Relaxed structures from a DFT study of the reaction O-SiH2(NEt2)* + H2O → O-SiH2(OH)* + HNEt2 (co-reactant's ligand exchange; following O-H* + SiH2(NEt2)2 → O-SiH2(NEt2)* + HNEt2; the grafted Si is bonded to one O of the surface) on hydroxylated monoclinic HfO2(-111), with 2.3 terminal OH and 2.3 bridging OH per nm²

They can include metastable forms and reference structures, such as a clean host or a free molecule. Learned potentials proposed many of the starting structures, and made any amorphous part.

A slab (C4H25Hf36NO79Si), relaxed in r2SCAN+rVV10 with the first 45 atoms held:
146
Lattice="11.8704 0 0 -4.9449 11.0328 0 0 0 27.5" pbc="T T F"
H 5.751 0.775 6.004
H 0.148 4.439 6
H 6.411 8.122 6.001
O 6.536 0.742 6.556
O 0.933 4.409 6.553
O 7.196 8.091 6.554
H 7.313 2.317 6.789
H 1.708 5.995 6.787
H -3.897 9.674 6.787
O 7.827 3.063 7.194
O 2.221 6.74 7.193
O -3.384 10.418 7.194
O 10.59 0.437 7.717
O 4.985 4.115 7.717
O -0.62 7.793 7.717
O 4.18 0.523 7.891
O -1.425 4.201 7.891
O 4.84 7.878 7.891
O 1.743 1.992 8.309
Hf 9.5 2.307 8.263
O 8.008 5.67 8.308
Hf 3.895 5.984 8.263
O 2.403 9.348 8.307
Hf -1.71 9.662 8.263
Hf 6.26 0.164 8.485
O 8.253 0.694 8.528
Hf 3.756 2.563 8.468
Hf 0.655 3.841 8.484
O 2.648 4.372 8.528
Hf -1.849 6.241 8.467
Hf 6.92 7.519 8.484
O -2.957 8.05 8.527
Hf 4.416 9.918 8.467
Hf 0.508 0.409 8.787
Hf 6.774 4.087 8.787
Hf 1.168 7.764 8.787
O 5.817 2.116 9.188
O 0.213 5.793 9.187
O 6.478 9.47 9.187
O -0.556 2.245 9.378
O 5.71 5.923 9.378
O 0.104 9.6 9.378
O 8.502 3.201 9.728
O 2.897 6.879 9.728
O -2.708 10.556 9.728
O 3.695 2.764 10.429
O -1.903 6.445 10.436
O 4.361 10.115 10.432
O 6.612 0.146 10.787
O 1.009 3.833 10.787
O 7.277 7.507 10.8
O 0.205 0.294 10.938
O 6.466 3.98 10.939
O 0.864 7.657 10.946
Hf 5.497 1.972 11.282
Hf -0.11 5.657 11.292
Hf 6.153 9.331 11.29
Hf -0.271 2.277 11.54
O 4.22 0.41 11.598
O -1.379 4.089 11.608
Hf 5.992 5.959 11.58
O 4.885 7.768 11.61
Hf 0.385 9.639 11.588
O 9.627 1.68 11.674
Hf 8.508 3.496 11.747
O 4.018 5.36 11.687
Hf 2.912 7.181 11.75
O -1.588 9.03 11.701
Hf -2.688 10.851 11.75
Hf 8.36 0.123 11.972
Hf 2.756 3.795 11.973
Hf -2.848 7.458 11.991
O 1.766 1.79 12.337
O 8.031 5.465 12.349
O 2.43 9.152 12.35
O 7.23 1.957 12.496
O 1.636 5.642 12.513
O -3.974 9.309 12.524
O 4.545 2.983 12.821
O 5.22 10.351 12.84
O -1.058 6.647 12.855
O -0.277 2.54 13.573
O 5.982 6.223 13.612
O 0.387 9.935 13.614
O 8.811 3.515 13.907
O 3.222 7.228 13.947
O -2.401 10.914 13.943
O 8.042 0.012 14.051
O 2.393 3.65 14.056
O -3.205 7.31 14.079
Hf 1.479 1.69 14.483
Hf 7.725 5.355 14.499
Hf 2.11 9.063 14.489
Hf -3.62 9.279 14.74
O 5.607 1.37 14.816
Hf 7.594 1.921 14.799
Hf 4.515 3.2 14.77
O 0.028 5.058 14.805
Hf 2.017 5.608 14.762
Hf -1.098 6.868 14.815
O 6.254 8.75 14.836
Hf 5.16 10.595 14.795
O 0.253 0.095 15.003
Hf -1.266 3.472 15.03
O 6.523 3.753 15
O 0.923 7.44 15.01
Hf 4.978 7.161 15.145
O -1.523 8.891 15.205
Hf -0.637 10.84 15.191
O 4.081 5.165 15.287
O 9.684 1.582 15.414
O 3.259 1.718 15.552
O -2.34 5.321 15.562
O 3.906 9.128 15.561
O 0.416 2.702 16.121
O 6.715 6.354 16.117
O 1.134 10.048 16.117
H 0.907 3.448 16.517
H 1.665 10.799 16.495
H 7.239 7.049 16.559
O 7.394 1.296 16.734
O -3.632 8.73 16.736
O 1.907 5.182 16.809
H 1.498 0.286 17.148
H 2.655 4.652 17.104
H 8.231 1.26 17.206
H 3.105 6.457 17.21
O 3.859 7.099 17.151
H 3.496 7.991 17.251
H -1.229 7.751 17.376
Si -2.29 8.78 17.633
N -1.586 10.439 17.599
H 2.689 1.391 17.767
C 2.271 0.398 17.909
H 5.327 1.324 17.887
H 0.294 9.842 18.283
C -0.498 10.509 18.623
C 5.002 0.874 18.827
H -2.659 8.518 19.051
C 1.61 0.305 19.278
H 4.282 1.536 19.309
H 0.905 1.134 19.364
H -3.893 10.411 19.412
H 5.884 0.822 19.467
H -0.866 10.119 19.581
H 2.324 0.392 20.098

A slab (C4H25Hf36NO79Si), relaxed in r2SCAN+rVV10 with the first 45 atoms held:
146
Lattice="11.8704 0 0 -4.9449 11.0328 0 0 0 27.5" pbc="T T F"
H 5.751 0.775 6.004
H 0.148 4.439 6
H 6.411 8.122 6.001
O 6.536 0.742 6.556
O 0.933 4.409 6.553
O 7.196 8.091 6.554
H 7.313 2.317 6.789
H 1.708 5.995 6.787
H -3.897 9.674 6.787
O 7.827 3.063 7.194
O 2.221 6.74 7.193
O -3.384 10.418 7.194
O 10.59 0.437 7.717
O 4.985 4.115 7.717
O -0.62 7.793 7.717
O 4.18 0.523 7.891
O -1.425 4.201 7.891
O 4.84 7.878 7.891
O 1.743 1.992 8.309
Hf 9.5 2.307 8.263
O 8.008 5.67 8.308
Hf 3.895 5.984 8.263
O 2.403 9.348 8.307
Hf -1.71 9.662 8.263
Hf 6.26 0.164 8.485
O 8.253 0.694 8.528
Hf 3.756 2.563 8.468
Hf 0.655 3.841 8.484
O 2.648 4.372 8.528
Hf -1.849 6.241 8.467
Hf 6.92 7.519 8.484
O -2.957 8.05 8.527
Hf 4.416 9.918 8.467
Hf 0.508 0.409 8.787
Hf 6.774 4.087 8.787
Hf 1.168 7.764 8.787
O 5.817 2.116 9.188
O 0.213 5.793 9.187
O 6.478 9.47 9.187
O -0.556 2.245 9.378
O 5.71 5.923 9.378
O 0.104 9.6 9.378
O 8.502 3.201 9.728
O 2.897 6.879 9.728
O -2.708 10.556 9.728
O 3.705 2.767 10.432
O -1.905 6.451 10.432
O 4.358 10.126 10.439
O 6.621 0.147 10.803
O 1.009 3.829 10.776
O 7.273 7.509 10.796
O 0.206 0.299 10.941
O 6.471 3.972 10.939
O 0.863 7.662 10.946
Hf 5.503 1.972 11.293
Hf -0.111 5.654 11.289
Hf 6.135 9.343 11.31
Hf -0.27 2.279 11.536
Hf 5.996 5.957 11.542
O 4.225 0.415 11.593
O -1.387 4.091 11.591
O 4.881 7.765 11.613
Hf 0.391 9.644 11.593
O 9.63 1.676 11.691
Hf 8.511 3.487 11.749
O 4.021 5.361 11.673
O -1.586 9.035 11.697
Hf -2.683 10.859 11.743
Hf 2.898 7.177 11.751
Hf 8.376 0.105 12.015
Hf 2.76 3.805 11.968
Hf -2.847 7.463 11.978
O 1.776 1.804 12.329
O 8.034 5.464 12.345
O 2.423 9.151 12.369
O 7.236 1.944 12.526
O 1.623 5.63 12.494
O -3.965 9.313 12.511
O 4.56 2.998 12.843
O -1.068 6.658 12.848
O 5.201 10.32 12.876
O -0.259 2.591 13.556
O 5.988 6.215 13.576
O 0.374 9.935 13.626
O 8.807 3.53 13.914
O 3.188 7.181 13.907
O -2.363 10.921 13.924
O 2.434 3.686 14.057
O -3.212 7.32 14.08
O 3.099 11.016 14.119
Hf 1.484 1.707 14.458
Hf 7.741 5.354 14.493
Hf 2.101 9.036 14.509
Hf -3.609 9.313 14.692
O 0.259 0.119 14.847
O 5.598 1.403 14.844
Hf 7.595 1.927 14.812
Hf 4.507 3.233 14.797
O -0.001 5.066 14.766
Hf 1.985 5.603 14.806
Hf -1.114 6.877 14.806
O 6.279 8.744 14.816
Hf 5.137 10.558 14.902
Hf -1.262 3.474 15.024
O 6.52 3.778 15.01
Hf 4.988 7.149 15.025
O 0.894 7.443 15.016
Hf -0.632 10.855 15.194
O -1.566 8.895 15.269
O 9.686 1.597 15.405
O 4.065 5.257 15.423
O 3.258 1.731 15.536
O -2.35 5.337 15.573
O 3.899 8.965 15.556
O 0.404 2.675 16.11
O 6.676 6.37 16.116
O 1.125 10.053 16.119
H 0.929 3.425 16.5
H 7.19 7.078 16.536
H 1.662 10.791 16.51
O 7.403 1.305 16.745
O 1.72 4.969 16.731
O -3.754 9.019 16.773
O 5.83 10.564 17.119
H 11.143 0.423 17.2
H 1.611 0.578 17.205
H 8.231 1.236 17.229
H 2.529 4.939 17.249
H 6.616 9.962 17.154
H -1.467 7.847 17.523
Si -2.432 8.965 17.717
N -1.586 10.545 17.658
H 2.892 1.553 17.837
C 2.381 0.604 17.978
H 5.453 1.283 17.987
H 0.26 9.795 18.287
C -0.478 10.501 18.666
C 5.12 0.815 18.915
H -2.896 8.787 19.119
C 1.71 0.577 19.346
H 4.461 1.503 19.445
H 6.011 0.671 19.528
H 1.134 1.499 19.456
H -3.92 10.771 19.469
H -0.857 10.101 19.617
H 2.43 0.541 20.164

A slab (H14Hf36O79Si), relaxed in r2SCAN+rVV10 with the first 45 atoms held:
130
Lattice="11.8704 0 0 -4.9449 11.0328 0 0 0 27.5" pbc="T T F"
H 5.751 0.775 6.004
H 0.148 4.439 6
H 6.411 8.122 6.001
O 6.536 0.742 6.556
O 0.933 4.409 6.553
O 7.196 8.091 6.554
H 7.313 2.317 6.789
H 1.708 5.995 6.787
H -3.897 9.674 6.787
O 7.827 3.063 7.194
O 2.221 6.74 7.193
O -3.384 10.418 7.194
O 10.59 0.437 7.717
O 4.985 4.115 7.717
O -0.62 7.793 7.717
O 4.18 0.523 7.891
O -1.425 4.201 7.891
O 4.84 7.878 7.891
O 1.743 1.992 8.309
Hf 9.5 2.307 8.263
O 8.008 5.67 8.308
Hf 3.895 5.984 8.263
O 2.403 9.348 8.307
Hf -1.71 9.662 8.263
Hf 6.26 0.164 8.485
O 8.253 0.694 8.528
Hf 3.756 2.563 8.468
Hf 0.655 3.841 8.484
O 2.648 4.372 8.528
Hf -1.849 6.241 8.467
Hf 6.92 7.519 8.484
O -2.957 8.05 8.527
Hf 4.416 9.918 8.467
Hf 0.508 0.409 8.787
Hf 6.774 4.087 8.787
Hf 1.168 7.764 8.787
O 5.817 2.116 9.188
O 0.213 5.793 9.187
O 6.478 9.47 9.187
O -0.556 2.245 9.378
O 5.71 5.923 9.378
O 0.104 9.6 9.378
O 8.502 3.201 9.728
O 2.897 6.879 9.728
O -2.708 10.556 9.728
O 3.698 2.763 10.433
O -1.909 6.444 10.433
O 4.362 10.122 10.436
O 6.612 0.146 10.792
O 1.007 3.825 10.782
O 7.276 7.507 10.793
O 0.206 0.297 10.94
O 6.47 3.975 10.937
O 0.863 7.659 10.942
Hf 5.493 1.976 11.295
Hf -0.113 5.652 11.29
Hf 6.151 9.334 11.295
Hf -0.269 2.276 11.544
Hf 5.997 5.954 11.547
O 4.224 0.413 11.613
O -1.382 4.086 11.61
O 4.888 7.768 11.616
Hf 0.389 9.635 11.579
O 9.626 1.675 11.679
O 4.023 5.362 11.674
Hf 2.904 7.178 11.75
O -1.589 9.036 11.689
Hf 8.511 3.487 11.751
Hf -2.69 10.855 11.75
Hf 8.357 0.115 11.99
Hf 2.758 3.803 11.975
Hf -2.849 7.467 11.987
O 1.771 1.796 12.349
O 8.034 5.461 12.352
O 2.434 9.151 12.355
O 7.232 1.948 12.508
O 1.63 5.636 12.493
O -3.969 9.315 12.518
O 4.554 3.007 12.841
O -1.066 6.665 12.837
O 5.211 10.345 12.853
O -0.28 2.538 13.574
O 5.989 6.214 13.582
O 0.385 9.9 13.606
O 8.804 3.514 13.923
O 3.206 7.199 13.916
O -2.388 10.908 13.949
O 2.428 3.679 14.059
O -3.212 7.313 14.084
O 3.091 11.018 14.087
Hf 1.473 1.7 14.498
Hf 7.745 5.346 14.501
Hf 2.117 9.038 14.509
O 0.001 5.046 14.737
O 5.581 1.397 14.784
Hf 7.584 1.919 14.818
Hf 4.497 3.237 14.801
Hf 1.986 5.605 14.802
Hf -1.107 6.864 14.796
O 6.282 8.746 14.796
Hf -3.601 9.292 14.761
Hf 5.16 10.567 14.813
O 0.247 0.105 14.969
Hf -1.26 3.457 15.042
O 6.511 3.774 15.005
Hf 5.001 7.152 15.033
O 0.908 7.432 14.999
Hf -0.613 10.842 15.136
O -1.527 8.849 15.272
O 9.668 1.561 15.415
O 4.063 5.26 15.418
O 3.248 1.754 15.58
O -2.343 5.324 15.576
O 3.932 9.014 15.564
O 0.421 2.705 16.106
O 6.685 6.374 16.118
O 1.122 10.046 16.1
H 0.937 3.463 16.494
H 1.625 10.78 16.534
H 7.204 7.063 16.565
O 1.705 4.993 16.727
O 7.321 1.349 16.752
O -3.715 8.972 16.793
O -1.61 10.673 17.167
H 8.12 1.316 17.284
H 2.498 4.961 17.268
H 3.03 0.518 17.432
Si -2.488 9.331 17.766
H -1.504 8.248 17.966
H -2.988 9.82 19.073

A slab (H14Hf36O79Si), relaxed in r2SCAN+rVV10 with the first 45 atoms held:
130
Lattice="11.8704 0 0 -4.9449 11.0328 0 0 0 27.5" pbc="T T F"
H 5.751 0.775 6.004
H 0.148 4.439 6
H 6.411 8.122 6.001
O 6.536 0.742 6.556
O 0.933 4.409 6.553
O 7.196 8.091 6.554
H 7.313 2.317 6.789
H 1.708 5.995 6.787
H -3.897 9.674 6.787
O 7.827 3.063 7.194
O 2.221 6.74 7.193
O -3.384 10.418 7.194
O 10.59 0.437 7.717
O 4.985 4.115 7.717
O -0.62 7.793 7.717
O 4.18 0.523 7.891
O -1.425 4.201 7.891
O 4.84 7.878 7.891
O 1.743 1.992 8.309
Hf 9.5 2.307 8.263
O 8.008 5.67 8.308
Hf 3.895 5.984 8.263
O 2.403 9.348 8.307
Hf -1.71 9.662 8.263
Hf 6.26 0.164 8.485
O 8.253 0.694 8.528
Hf 3.756 2.563 8.468
Hf 0.655 3.841 8.484
O 2.648 4.372 8.528
Hf -1.849 6.241 8.467
Hf 6.92 7.519 8.484
O -2.957 8.05 8.527
Hf 4.416 9.918 8.467
Hf 0.508 0.409 8.787
Hf 6.774 4.087 8.787
Hf 1.168 7.764 8.787
O 5.817 2.116 9.188
O 0.213 5.793 9.187
O 6.478 9.47 9.187
O -0.556 2.245 9.378
O 5.71 5.923 9.378
O 0.104 9.6 9.378
O 8.502 3.201 9.728
O 2.897 6.879 9.728
O -2.708 10.556 9.728
O 3.699 2.767 10.431
O -1.91 6.453 10.437
O 4.363 10.122 10.434
O 6.61 0.143 10.788
O 1.008 3.825 10.785
O 7.284 7.504 10.799
O 0.208 0.294 10.943
O 6.475 3.983 10.938
O 0.863 7.66 10.944
Hf 5.492 1.977 11.291
Hf -0.122 5.661 11.305
Hf 6.154 9.328 11.291
Hf -0.266 2.276 11.538
Hf 6.001 5.962 11.545
O 4.221 0.417 11.618
O -1.384 4.083 11.6
O 4.886 7.769 11.602
Hf 0.39 9.635 11.578
O 9.629 1.67 11.678
Hf 8.513 3.487 11.748
O 4.025 5.366 11.677
Hf 2.903 7.178 11.749
O -1.587 9.036 11.7
Hf -2.691 10.85 11.751
Hf 8.357 0.114 11.982
Hf 2.756 3.807 11.97
Hf -2.826 7.457 12.019
O 1.78 1.794 12.35
O 8.037 5.468 12.37
O 2.43 9.153 12.358
O 7.23 1.945 12.493
O 1.632 5.636 12.497
O -3.974 9.302 12.521
O 4.557 3.02 12.835
O -1.07 6.64 12.864
O 5.202 10.327 12.857
O -0.271 2.544 13.563
O 5.998 6.256 13.583
O 0.377 9.912 13.603
O 8.804 3.485 13.894
O 3.218 7.2 13.911
O -2.394 10.894 13.955
O 2.432 3.688 14.059
O -3.154 7.337 14.15
O 3.09 11.031 14.083
Hf 1.478 1.703 14.496
Hf 7.749 5.347 14.499
Hf 2.1 9.04 14.504
O 5.607 1.441 14.755
Hf 7.597 1.935 14.804
Hf 4.501 3.26 14.791
O 0.007 5.035 14.767
Hf 1.997 5.61 14.801
O 6.269 8.768 14.847
Hf -3.666 9.328 14.762
Hf 5.129 10.576 14.814
O 0.217 0.124 14.943
Hf -1.091 6.784 14.896
Hf -1.265 3.423 15.04
O 6.516 3.796 14.991
Hf 4.994 7.152 15.043
O 0.918 7.427 14.969
Hf -0.592 10.938 15.107
O 9.668 1.559 15.425
O 4.07 5.272 15.422
O -1.446 8.917 15.367
O 3.27 1.755 15.539
O 9.512 5.213 15.561
O 3.913 9.016 15.562
O 0.429 2.698 16.098
O 6.698 6.379 16.117
O 1.122 10.084 16.087
H 0.942 3.451 16.495
H 1.631 10.804 16.534
H 7.228 7.056 16.569
O 7.319 1.383 16.741
O 1.714 5.006 16.728
O -3.496 8.985 16.749
H -1.392 10.535 16.945
O -1.281 7.325 17.053
Si -1.886 8.968 17.07
H 8.103 1.359 17.294
H 2.5 4.964 17.278
H -1.298 6.803 17.858
H -1.68 9.113 18.54

A slab (H14Hf36O79Si), relaxed in r2SCAN+rVV10 with the first 45 atoms held:
130
Lattice="11.8704 0 0 -4.9449 11.0328 0 0 0 27.5" pbc="T T F"
H 5.751 0.775 6.004
H 0.148 4.439 6
H 6.411 8.122 6.001
O 6.536 0.742 6.556
O 0.933 4.409 6.553
O 7.196 8.091 6.554
H 7.313 2.317 6.789
H 1.708 5.995 6.787
H -3.897 9.674 6.787
O 7.827 3.063 7.194
O 2.221 6.74 7.193
O -3.384 10.418 7.194
O 10.59 0.437 7.717
O 4.985 4.115 7.717
O -0.62 7.793 7.717
O 4.18 0.523 7.891
O -1.425 4.201 7.891
O 4.84 7.878 7.891
O 1.743 1.992 8.309
Hf 9.5 2.307 8.263
O 8.008 5.67 8.308
Hf 3.895 5.984 8.263
O 2.403 9.348 8.307
Hf -1.71 9.662 8.263
Hf 6.26 0.164 8.485
O 8.253 0.694 8.528
Hf 3.756 2.563 8.468
Hf 0.655 3.841 8.484
O 2.648 4.372 8.528
Hf -1.849 6.241 8.467
Hf 6.92 7.519 8.484
O -2.957 8.05 8.527
Hf 4.416 9.918 8.467
Hf 0.508 0.409 8.787
Hf 6.774 4.087 8.787
Hf 1.168 7.764 8.787
O 5.817 2.116 9.188
O 0.213 5.793 9.187
O 6.478 9.47 9.187
O -0.556 2.245 9.378
O 5.71 5.923 9.378
O 0.104 9.6 9.378
O 8.502 3.201 9.728
O 2.897 6.879 9.728
O -2.708 10.556 9.728
O 3.699 2.762 10.431
O -1.908 6.448 10.432
O 4.362 10.127 10.437
O 6.615 0.146 10.794
O 1.007 3.825 10.781
O 7.277 7.509 10.793
O 0.205 0.297 10.94
O 6.47 3.975 10.938
O 0.863 7.66 10.942
Hf 5.496 1.974 11.293
Hf -0.114 5.652 11.29
Hf 6.15 9.336 11.295
Hf -0.27 2.277 11.544
Hf 5.999 5.955 11.547
O 4.225 0.412 11.612
O -1.385 4.087 11.603
O 4.888 7.767 11.611
Hf 0.39 9.635 11.579
O 9.626 1.675 11.689
O 4.025 5.359 11.677
Hf 2.905 7.175 11.748
O -1.586 9.036 11.693
Hf -2.69 10.855 11.75
Hf 8.51 3.488 11.752
Hf 8.356 0.116 12
Hf 2.756 3.802 11.97
Hf -2.849 7.469 11.987
O 1.772 1.795 12.346
O 8.034 5.464 12.35
O 2.436 9.149 12.354
O 7.231 1.949 12.513
O 1.63 5.635 12.49
O -3.968 9.317 12.518
O 4.552 2.996 12.838
O -1.067 6.664 12.837
O 5.203 10.337 12.858
O -0.266 2.563 13.569
O 5.992 6.222 13.581
O 0.393 9.906 13.61
O 8.804 3.527 13.925
O 3.21 7.195 13.912
O -2.378 10.911 13.948
O 2.431 3.683 14.054
O -3.209 7.317 14.086
O 3.077 11.013 14.103
Hf 1.472 1.704 14.494
Hf 7.749 5.351 14.501
Hf 2.129 9.029 14.5
O 0.003 5.048 14.74
O 5.586 1.402 14.828
Hf 7.607 1.929 14.831
Hf 4.496 3.241 14.791
Hf 1.987 5.604 14.801
Hf -1.104 6.864 14.796
O 6.291 8.742 14.809
Hf -3.596 9.294 14.765
Hf 5.162 10.565 14.818
O 0.253 0.105 14.954
Hf -1.258 3.458 15.047
O 6.506 3.781 14.989
Hf 5.005 7.152 15.037
O 0.912 7.433 14.995
Hf -0.611 10.844 15.13
O 9.691 1.545 15.343
O -1.519 8.852 15.275
O 4.065 5.258 15.42
O 3.243 1.761 15.583
O -2.34 5.329 15.577
O 3.932 9.003 15.563
O 0.422 2.702 16.105
O 6.685 6.367 16.124
O 1.134 10.033 16.111
H 0.938 3.459 16.496
H 7.204 7.053 16.575
H 1.674 10.697 16.577
O 1.708 4.994 16.726
O 7.472 1.586 16.807
O -3.703 9.002 16.8
O -1.593 10.701 17.174
H 6.699 1.859 17.306
H 2.502 4.965 17.267
H 3 0.549 17.367
Si -2.482 9.366 17.778
H -1.495 8.288 17.987
H -2.99 9.865 19.078

A slab (H14Hf36O79Si), relaxed in r2SCAN+rVV10 with the first 45 atoms held:
130
Lattice="11.8704 0 0 -4.9449 11.0328 0 0 0 27.5" pbc="T T F"
H 5.751 0.775 6.004
H 0.148 4.439 6
H 6.411 8.122 6.001
O 6.536 0.742 6.556
O 0.933 4.409 6.553
O 7.196 8.091 6.554
H 7.313 2.317 6.789
H 1.708 5.995 6.787
H -3.897 9.674 6.787
O 7.827 3.063 7.194
O 2.221 6.74 7.193
O -3.384 10.418 7.194
O 10.59 0.437 7.717
O 4.985 4.115 7.717
O -0.62 7.793 7.717
O 4.18 0.523 7.891
O -1.425 4.201 7.891
O 4.84 7.878 7.891
O 1.743 1.992 8.309
Hf 9.5 2.307 8.263
O 8.008 5.67 8.308
Hf 3.895 5.984 8.263
O 2.403 9.348 8.307
Hf -1.71 9.662 8.263
Hf 6.26 0.164 8.485
O 8.253 0.694 8.528
Hf 3.756 2.563 8.468
Hf 0.655 3.841 8.484
O 2.648 4.372 8.528
Hf -1.849 6.241 8.467
Hf 6.92 7.519 8.484
O -2.957 8.05 8.527
Hf 4.416 9.918 8.467
Hf 0.508 0.409 8.787
Hf 6.774 4.087 8.787
Hf 1.168 7.764 8.787
O 5.817 2.116 9.188
O 0.213 5.793 9.187
O 6.478 9.47 9.187
O -0.556 2.245 9.378
O 5.71 5.923 9.378
O 0.104 9.6 9.378
O 8.502 3.201 9.728
O 2.897 6.879 9.728
O -2.708 10.556 9.728
O 3.711 2.774 10.44
O -1.9 6.463 10.425
O 4.357 10.13 10.436
O 6.625 0.168 10.811
O 1.016 3.819 10.794
O 7.275 7.521 10.779
O 0.202 0.305 10.947
O 6.465 3.966 10.947
O 0.863 7.66 10.941
Hf 5.497 1.98 11.298
Hf -0.106 5.65 11.284
Hf 6.153 9.333 11.281
Hf 5.995 5.961 11.536
O 4.22 0.416 11.572
Hf -0.284 2.286 11.593
O -1.386 4.089 11.552
O 4.879 7.761 11.585
Hf 0.39 9.647 11.577
O 9.613 1.672 11.694
Hf 8.522 3.507 11.735
O 4.029 5.34 11.705
O -1.574 9.049 11.715
Hf 2.903 7.161 11.752
Hf -2.695 10.869 11.755
Hf 8.359 0.108 12.013
Hf 2.749 3.787 11.992
Hf -2.845 7.484 11.965
O 8.033 5.493 12.306
O 1.757 1.801 12.366
O 2.425 9.135 12.351
O 1.621 5.627 12.502
O -3.969 9.327 12.507
O 7.24 1.963 12.579
O -1.064 6.653 12.825
O 5.188 10.296 12.843
O 4.536 2.91 12.883
O -0.293 2.591 13.617
O 6.004 6.264 13.561
O 0.43 10.022 13.607
O 8.875 3.592 13.838
O 3.205 7.182 13.915
O -2.365 10.92 13.947
O 2.431 3.686 14.078
O -3.193 7.349 14.051
O 3.048 10.991 14.114
Hf 7.771 5.389 14.449
Hf 1.429 1.72 14.506
Hf 2.147 9.033 14.489
Hf 7.689 2.017 14.753
Hf 4.517 3.247 14.826
O 6.51 3.821 14.823
O -0.03 5.044 14.827
Hf 1.957 5.587 14.823
Hf -1.097 6.88 14.778
O 6.317 8.708 14.825
Hf -3.577 9.304 14.758
Hf 5.172 10.506 14.793
O 0.259 0.084 14.953
Hf 5.007 7.13 15.037
O 0.915 7.437 14.995
Hf -0.595 10.879 15.144
O 5.731 1.448 15.153
O 9.714 1.431 15.17
Hf -1.373 3.462 15.197
O -1.501 8.882 15.281
O 4.078 5.241 15.433
O 3.262 1.742 15.554
O -2.36 5.431 15.571
O 3.933 8.963 15.57
O 6.695 6.327 16.118
O 1.089 9.942 16.135
O 0.394 2.684 16.15
O 8.611 3.054 16.443
H 0.908 3.433 16.543
H 7.216 7.02 16.557
O 1.737 5.016 16.765
O -3.679 8.996 16.801
H 0.881 9.302 16.823
H 8.174 3.804 16.86
O -1.552 10.687 17.204
H 2.557 4.971 17.263
H 3.07 0.532 17.447
Si -2.454 9.346 17.771
H -1.454 8.269 17.962
H -2.945 9.811 19.089

A slab (H14Hf36O79Si), relaxed in r2SCAN+rVV10 with the first 45 atoms held:
130
Lattice="11.8704 0 0 -4.9449 11.0328 0 0 0 27.5" pbc="T T F"
H 5.751 0.775 6.004
H 0.148 4.439 6
H 6.411 8.122 6.001
O 6.536 0.742 6.556
O 0.933 4.409 6.553
O 7.196 8.091 6.554
H 7.313 2.317 6.789
H 1.708 5.995 6.787
H -3.897 9.674 6.787
O 7.827 3.063 7.194
O 2.221 6.74 7.193
O -3.384 10.418 7.194
O 10.59 0.437 7.717
O 4.985 4.115 7.717
O -0.62 7.793 7.717
O 4.18 0.523 7.891
O -1.425 4.201 7.891
O 4.84 7.878 7.891
O 1.743 1.992 8.309
Hf 9.5 2.307 8.263
O 8.008 5.67 8.308
Hf 3.895 5.984 8.263
O 2.403 9.348 8.307
Hf -1.71 9.662 8.263
Hf 6.26 0.164 8.485
O 8.253 0.694 8.528
Hf 3.756 2.563 8.468
Hf 0.655 3.841 8.484
O 2.648 4.372 8.528
Hf -1.849 6.241 8.467
Hf 6.92 7.519 8.484
O -2.957 8.05 8.527
Hf 4.416 9.918 8.467
Hf 0.508 0.409 8.787
Hf 6.774 4.087 8.787
Hf 1.168 7.764 8.787
O 5.817 2.116 9.188
O 0.213 5.793 9.187
O 6.478 9.47 9.187
O -0.556 2.245 9.378
O 5.71 5.923 9.378
O 0.104 9.6 9.378
O 8.502 3.201 9.728
O 2.897 6.879 9.728
O -2.708 10.556 9.728
O 3.7 2.775 10.433
O -1.908 6.452 10.439
O 4.365 10.119 10.436
O 6.615 0.146 10.782
O 1.005 3.833 10.787
O 7.283 7.507 10.8
O 0.208 0.294 10.944
O 6.471 3.979 10.938
O 0.864 7.656 10.942
Hf 5.49 1.979 11.294
Hf -0.126 5.663 11.313
Hf 6.156 9.328 11.297
Hf -0.266 2.28 11.54
Hf 6.001 5.959 11.546
Hf 0.393 9.633 11.545
O 4.22 0.418 11.6
O -1.384 4.086 11.612
O 4.886 7.77 11.613
O 9.628 1.673 11.676
Hf 8.51 3.488 11.75
O 4.022 5.363 11.68
O -1.585 9.04 11.697
Hf -2.696 10.857 11.749
Hf 2.905 7.172 11.752
Hf 8.361 0.114 11.984
Hf 2.752 3.803 11.982
Hf -2.828 7.458 12.017
O 1.77 1.807 12.343
O 8.033 5.466 12.362
O 2.435 9.148 12.354
O 7.232 1.943 12.496
O 1.629 5.632 12.51
O -3.97 9.3 12.534
O 4.546 3.011 12.845
O -1.071 6.656 12.876
O 5.216 10.345 12.857
O -0.275 2.537 13.572
O 5.987 6.23 13.579
O 0.41 9.945 13.562
O 8.797 3.494 13.901
O 3.203 7.205 13.922
O -2.417 10.924 13.908
O 2.422 3.67 14.084
O -3.186 7.317 14.134
O 3.094 11.021 14.084
Hf 1.473 1.699 14.506
Hf 7.739 5.341 14.504
Hf 2.125 9.044 14.507
O 5.6 1.416 14.734
Hf 7.59 1.926 14.801
Hf 4.493 3.227 14.808
O -0.014 5.071 14.787
Hf 1.976 5.614 14.809
O 6.27 8.754 14.813
Hf -3.614 9.308 14.763
Hf 5.154 10.568 14.819
Hf -1.12 6.878 14.904
O 0.247 0.1 15.011
Hf -1.267 3.45 15.037
O 6.505 3.778 15.004
Hf 5 7.146 15.038
O 0.901 7.46 14.976
Hf -0.592 10.858 15.024
O -1.531 8.975 15.276
O 9.667 1.563 15.42
O 4.058 5.257 15.414
O 3.268 1.683 15.572
O 9.499 5.244 15.574
O 3.917 9.023 15.571
O 0.419 2.712 16.104
O 6.681 6.375 16.115
O 1.069 10.08 16.091
H 0.932 3.463 16.501
H 7.199 7.106 16.508
H 1.585 10.822 16.504
O 7.302 1.343 16.73
O 1.706 5.026 16.742
O -3.674 8.74 16.756
O -1.39 7.242 17.162
H 8.09 1.299 17.278
H 2.504 4.984 17.275
H -1.52 6.441 17.681
Si -2.355 8.555 17.664
H -1.506 9.765 17.786
H -2.757 8.126 19.028
